When a surface F atom (bonded to Si of the adsorbate; accepting an H bond from N; 0.9 Å above the adsorbate-free surface's top heavy atom) beside reacted SiH2Cl2 (split into ClFH2Si (with F from the slab, with no bond to the surface) and Cl (on Al)) on AlN(10-10), with one F on each top Al and one H on each top N (surface coverage 1.08 nm⁻²) is calculated with r2SCAN on r2SCAN+rVV10 geometries (remark: other products may be lower), the Bader charge of F (ground state) is -0.85 e and the Bader charge of F (with the core hole, counting its charge) is -0.04 e.